formula	space group	case	functional	remark	result
FeO6Rb2Se2	R-3m, No. 166	constrained to the K2FeSe2O6 lattice	DFT-PBEsol	-	calculated band-gap energy 0.2 eV
C10H12P2O4	P-1	at 0.5 GPa	DFT (LDA)	-	hole conductivity effective mass (directional harmonic mean) 1.943 m_e
Hf2PtSe10Zr2	P3m1, No. 156	-	rev-vdW-DF2	-	E_f -1.2 eV atom⁻¹
Cs3PbSb3	Cm, No. 8	-	MACE-MPA-0 (machine-learned potential)	-	bulk modulus K 15 GPa
Al3Cr4Ta	P4/mmm, No. 123	-	rSCAN	-	calculated band-gap energy 0.0 eV
NaAgI6	P-1	-	DFT-HSE06	-	calculated band-gap energy 0.9 eV
tin sesquiselenide	R-3m, No. 166	-	rVV10	-	lowest optical-branch frequency at the BZ center (negative for an imaginary mode) 19.18 cm^-1
Mo3N7Ti2Zr2	R3m, No. 160	-	PET-OMat-S (machine-learned potential)	without LO-TO splitting	top zone-centre optical mode 567 cm^-1